According to PBEsol, TiWRe₂ (space group R3̄m, rhombohedral) has an atomic volume of 14.9 Å3/atom.
Measurements on TlSbSe2 (monoclinic, P21) find a band gap of 0.82 eV (single crystal). According to HSE06, TlSbSe2 (space group P21/c) has a calculated min. direct gap of 1.29 eV and a calculated E_g^SOC of 1.24 eV.
At the strained cells' stresses (r2SCAN) level, ordered GaSb₀.₈P₀.₂ (space group I4̄, tetragonal) (temperature: 900, bands: hse06, carriers: holes, doping: 19) shows a longitudinal elastic constant supplied to AMSET of 110 GPa.
At the isotropic Eliashberg theory in r2SCAN level, Sr₃AuSn₃ (space group C2/m, monoclinic) shows an isotropic Eliashberg T_c of 0.0 K.
At the r²SCAN level, Hf₉Ti₂Sn₅O₃₂ (space group P2, monoclinic) shows an atomic volume of 11.9 Å3/atom.
At the r²SCAN level, the (201) LaGa₆ surface (space group P4/mmm, tetragonal) shows a workfunction of 4.06 eV.
At the r2SCAN with the gap of HSE06, with independent particles level, SrZnOS (space group R3m) shows a 193 nm k value of the film of 1.12 and a refractive index n of the film at 193 nm of 2.72.
According to r²SCAN, the (100) GdMnNi₂Cu₂ surface (space group Imm2, orthorhombic) has a surface energy per unit area of 1.69 J/m2.